* a-InGaZnO (In:Ga:Zn = 2:3:1), Ga atom (bonded to 4 O; 3.17 Å from the defect) at an O vacancy (charge +2; the missing O was bonded to 2 Ga and 1 Zn; nearest metals Ga at 2.0 Å, Zn at 2.1 Å, Zn at 2.7 Å, Ga at 3.2 Å and Ga at 3.2 Å): r2SCAN (remark: such values missed their lab check; a learned potential made the glass; includes a lasting rearrangement of the glass) ⁷¹Ga quadrupolar coupling constant C_Q 16.8 MHz, η_Q 0.70
* amorphous In-Ga-Zn oxide (In:Ga:Zn = 2:1:2), Ga atom (bonded to 4 O; 2.86 Å from the defect) at interstitial H (charge -1; as H on metal; nearest metals In at 1.8 Å, In at 2.2 Å, Ga at 2.7 Å, Zn at 2.8 Å and Ga at 2.9 Å): r2SCAN (remark: such values missed their lab check; a learned potential made the glass; usually not the lowest form at this charge) ⁷¹Ga quadrupolar coupling constant C_Q 15.8 MHz, η_Q 0.58
* amorphous indium gallium oxide with an atomic In:Ga ratio of 1:5, Ga atom (bonded to 4 O at 1.79 to 1.88 Å), pristine structure from quench run 3: HSE06 on r2SCAN geometries (remark: such values missed their lab check; a learned potential made the glass) ⁷¹Ga quadrupolar coupling constant C_Q -13.6 MHz
* amorphous gallium zinc oxide with an atomic Ga:Zn ratio of 2:1, Ga atom (neighbours O at 1.91, 1.92, 2.11 and 2.17 Å; H at 1.54 Å; nearest metal Ga at 2.83 Å; 1.54 Å from the defect) at an O vacancy with one H 2.6 Å away (charge -1; as H on metal; the missing O was bonded to 3 Ga; the metals nearest to the vacant site are Ga at 1.4 Å, Ga at 1.6 Å, Ga at 2.2 Å, Ga at 3.4 Å and Zn at 3.4 Å): LAK on r2SCAN geometries (remark: such values missed their lab check; a learned potential made the glass; metals trap two of the electrons; the sign means little, as η is near 1) ⁷¹Ga quadrupolar coupling constant C_Q 39.9 MHz, η_Q 0.98
* a-InGaZnO (In:Ga:Zn = 3:2:1), Ga atom (bonded to 4 O; to 5 O without the defect; 2.76 Å from the defect) at an O vacancy holding two H (charge +2; as one H on metal and a hydroxyl; the missing O was bonded to 1 In, 1 Ga and 1 Zn; nearest metals Zn at 1.9 Å, Ga at 1.9 Å, In at 2.3 Å, Ga at 3.3 Å and In at 3.7 Å): r2SCAN (remark: such values missed their lab check; a learned potential made the glass; the sign means little, as η is near 1) ⁷¹Ga quadrupolar coupling constant C_Q -13.3 MHz, η_Q 0.97
* amorphous indium gallium oxide with an atomic In:Ga ratio of 1:2, Ga atom (neighbours O at 1.84, 1.99, 2.12 and 2.15 Å; H at 1.58 Å; nearest metal Ga at 2.94 Å; 1.58 Å from the defect) at an O vacancy holding one H (charge +1; as H on metal; the missing O was bonded to 3 Ga; nearest metals Ga at 1.9 Å, Ga at 2.3 Å, Ga at 2.7 Å, Ga at 2.9 Å and Ga at 2.9 Å): LAK on r2SCAN geometries (remark: such values missed their lab check; a learned potential made the glass) ⁷¹Ga quadrupolar coupling constant C_Q -39.3 MHz, η_Q 0.18
* amorphous gallium zinc oxide with an atomic Ga:Zn ratio of 1:2, Ga atom (bonded to 4 O; 3.36 Å from the defect) at interstitial H (charge +1; as a hydroxyl; nearest metals Zn at 2.4 Å, Zn at 2.5 Å, Ga at 2.6 Å, Zn at 2.7 Å and Ga at 3.4 Å): HSE06 on r2SCAN geometries (remark: such values missed their lab check; a learned potential made the glass; includes a lasting rearrangement of the glass; the sign means little, as η is near 1) ⁷¹Ga quadrupolar coupling constant C_Q -20.4 MHz
* a-InGaZnO (In:Ga:Zn = 5:1:6), Ga atom (bonded to 4 O at 1.84 to 1.85 Å), pristine structure from quench run 7: r2SCAN (remark: such values missed their lab check; a learned potential made the glass) ⁷¹Ga quadrupolar coupling constant C_Q 13.7 MHz, η_Q 0.64
* a-InGaZnO4 cooled at a rate of 270 × 10¹² K/s, Ga atom (bonded to 5 O; 3.51 Å from the defect) at an O vacancy with one H 3.5 Å away (charge -1; as H on metal; the missing O was bonded to 1 In and 3 Zn; the metals nearest to the vacant site are In at 1.6 Å, In at 1.8 Å, Zn at 2.0 Å, Zn at 3.6 Å and In at 3.9 Å): r2SCAN (remark: such values missed their lab check; a learned potential made the glass; metals trap two of the electrons, and in HSE06 such forms are almost never as stable as charge +1; includes a lasting rearrangement of the glass) ⁷¹Ga quadrupolar coupling constant C_Q -17.2 MHz, η_Q 0.72
* amorphous gallium zinc oxide with an atomic Ga:Zn ratio of 5:1, Ga atom (bonded to 4 O; 3.96 Å from the defect) at an O vacancy with one H 2.8 Å away (charge -1; as H on metal; the missing O was bonded to 3 Ga; the metals nearest to the vacant site are Ga at 1.5 Å, Ga at 1.6 Å, Ga at 2.3 Å, Ga at 2.9 Å and Ga at 3.1 Å): HSE06 on r2SCAN geometries (remark: such values missed their lab check; a learned potential made the glass; metals trap two of the electrons) ⁷¹Ga quadrupolar coupling constant C_Q 8.7 MHz
* a-InGaZnO (In:Ga:Zn = 2:1:3), Ga atom (bonded to 5 O; 3.62 Å from the defect) at an O vacancy (charge 0; the missing O was bonded to 1 In and 2 Zn; nearest metals Zn at 1.2 Å, In at 1.8 Å, Zn at 2.5 Å, Zn at 3.3 Å and Zn at 3.3 Å): LAK on r2SCAN geometries (remark: such values missed their lab check; a learned potential made the glass) ⁷¹Ga quadrupolar coupling constant C_Q 13.2 MHz
* amorphous Ga-Zn oxide (Ga:Zn = 1:1), Ga atom (bonded to 4 O; 2.92 Å from the defect) at an O vacancy with one H 2.4 Å away (charge -1; as H on metal; the missing O was bonded to 1 Ga and 2 Zn; the metals nearest to the vacant site are Ga at 1.4 Å, Zn at 1.6 Å, Zn at 1.7 Å, Ga at 3.3 Å and Ga at 3.4 Å): LAK on r2SCAN geometries (remark: such values missed their lab check; a learned potential made the glass; metals trap two of the electrons) ⁷¹Ga quadrupolar coupling constant C_Q -15.2 MHz
* Ga2O3 in the amorphous phase, Ga atom (bonded to 4 O; 3.59 Å from the defect) at an O vacancy holding two H (charge 0; as two H on metals; the missing O was bonded to 3 Ga; nearest metals Ga at 1.7 Å, Ga at 2.1 Å, Ga at 2.9 Å, Ga at 3.2 Å and Ga at 3.5 Å): LAK on r2SCAN geometries (remark: such values missed their lab check; a learned potential made the glass) ⁷¹Ga quadrupolar coupling constant C_Q -12.2 MHz
* amorphous In-Ga-Zn oxide (In:Ga:Zn = 1:3:2), Ga atom (bonded to 4 O; to 5 O without the defect; 2.25 Å from the defect) at an O vacancy (charge 0; the missing O was bonded to 1 In, 2 Ga and 1 Zn; nearest metals In at 1.6 Å, Ga at 2.0 Å, Zn at 2.1 Å, Ga at 2.2 Å and Zn at 3.6 Å): HSE06 on r2SCAN geometries (remark: such values missed their lab check; a learned potential made the glass) ⁷¹Ga quadrupolar coupling constant C_Q 23.4 MHz
* a-InGaZnO (In:Ga:Zn = 4:1:1), Ga atom (bonded to 4 O; 3.99 Å from the defect) at an O vacancy (charge 0; the missing O was bonded to 3 In and 2 Zn; nearest metals In at 1.5 Å, In at 2.3 Å, In at 2.4 Å, Zn at 2.4 Å and Zn at 2.5 Å): LAK on r2SCAN geometries (remark: such values missed their lab check; a learned potential made the glass) ⁷¹Ga quadrupolar coupling constant C_Q -25.2 MHz
* amorphous Ga-Zn oxide (Ga:Zn = 1:5), Ga atom (neighbours O at 1.81, 1.82 and 1.82 Å; H at 1.74 Å; nearest metal Ga at 3.03 Å; 1.74 Å from the defect) at an O vacancy holding one H (charge +1; as H on metal; the missing O was bonded to 2 Ga and 1 Zn; nearest metals Ga at 1.9 Å, Ga at 2.0 Å, Zn at 2.6 Å, Zn at 3.0 Å and Zn at 3.4 Å): LAK on r2SCAN geometries (remark: such values missed their lab check; a learned potential made the glass) ⁷¹Ga quadrupolar coupling constant C_Q 29.0 MHz, η_Q 0.50
* a-InGaZnO (In:Ga:Zn = 3:1:1), Ga atom (bonded to 4 O; 3.91 Å from the defect) at interstitial H (charge -1; as H on metal; nearest metals In at 1.7 Å, Ga at 2.4 Å, Ga at 2.9 Å, In at 2.9 Å and In at 3.2 Å): r2SCAN (remark: such values missed their lab check; a learned potential made the glass; usually not the lowest form at this charge) ⁷¹Ga quadrupolar coupling constant C_Q 20.0 MHz, η_Q 0.73
* a-InGaZnO (In:Ga:Zn = 1:4:1), Ga atom (bonded to 4 O at 1.82 to 1.88 Å) (the 2nd highest in coupling of 3 such), pristine structure from quench run 4: r2SCAN (remark: such values missed their lab check; a learned potential made the glass) ⁷¹Ga quadrupolar coupling constant C_Q 16.3 MHz, η_Q 0.16
* a-InGaZnO (In:Ga:Zn = 1:2:1), Ga atom (bonded to 4 O; 2.89 Å from the defect) at interstitial H (charge +1; as a hydroxyl; nearest metals Ga at 2.4 Å, Ga at 2.8 Å, Ga at 2.8 Å, Zn at 2.8 Å and Ga at 2.9 Å): r2SCAN (remark: such values missed their lab check; a learned potential made the glass; includes a lasting rearrangement of the glass; the sign means little, as η is near 1) ⁷¹Ga quadrupolar coupling constant C_Q -22.5 MHz, η_Q 0.99